First-principles data

## LaY5Sn3N2 in Imm2, orthorhombic
SevenNet-0 (machine-learned potential) results
formation energy: -1.08 eV per atom

## GdPdSb, thin (10-10)-oriented layer, roughly 8 Å in thickness, outermost Pd sites occupied by Ni
HSE06 results
largest spin moment on one atom: 7.130 μB

## LaYAuZn in F-43m
HSE12s results
density of states within about 0.4 eV of the Fermi level: 0.689 states/eV per atom

## Hf4GeSi in I422, tetragonal
PBEsol results
bulk modulus: 148 GPa

## kesterite-type Cu2ZnSnS4, Te_S, 1/16 substitution
r2SCAN results
substitution energy: 1.04 eV

## AlSiTe in R-3m, rhombohedral, nanosheet, layer number N = 1
LDA+SOC results
electron affinity: 3.68 eV

## Hf2FePdCu2Al2 in Pmm2, neutral Al vacancy, 32-atom cell, from the pure elements
MACE-MPA-0 (machine-learned potential) results
formation energy: 2.87 eV

## AgCuIn4 in Cccm, orthorhombic, V_In^0 (site 1 of 2), 36-atom host supercell, chemical potentials taken from the elemental phases
r²SCAN+SOC results
remark: doubtful: it includes the strain energy of another functional's geometry
formation energy: 0.69 eV